Computed values

Crystal	Case	Theory	Remark	Result
single HF molecule on freestanding graphene with a pore formed by removing one six-carbon ring and substituting O for the 6 edge atoms	physisorbed	r²SCAN+rVV10	-	distance of its centre of mass from the sheet's mid-plane 1.94 Å; lateral distance of its centre of mass from the defect's centre 0.91 Å; angle between the line from the molecule's F to its H and the normal that points away from the sheet 153 degrees; Bader charge of the molecule -0.02 e; shortest distance from the molecule's H to the sheet's O 1.88 Å; F-H bond length in the molecule 0.939 Å
one H2 molecule on free-standing monolayer h-BN with a divacancy	dissociated and chemisorbed	r²SCAN+rVV10	bonds of the sheet break open; one such state, which may not be the lowest	distance of its centre of mass from the sheet's mid-plane 0.01 Å; lateral distance of its centre of mass from the defect's centre 0.18 Å; Bader charge of the molecule's atoms together -0.05 e; shortest distance from the molecule's H to the sheet's N 1.07 Å; shortest distance from the molecule's H to the sheet's B 1.39 Å; H-H distance between the molecule's formerly bonded atoms 2.079 Å
lone NO molecule on a substrate-free, pristine SiO2 sheet with the hexagonal bilayer structure	TS geometry for crossing the membrane	r²SCAN+rVV10	-	distance of its centre of mass from the sheet's mid-plane 1.81 Å; angle between the line from the molecule's N to its O and the normal that points away from the sheet 0 degrees; Bader charge of the molecule -0.03 e; shortest distance from the molecule's O to the sheet's O 2.67 Å; shortest distance from the molecule's N to the sheet's Si 3.09 Å; N-O bond length in the molecule 1.155 Å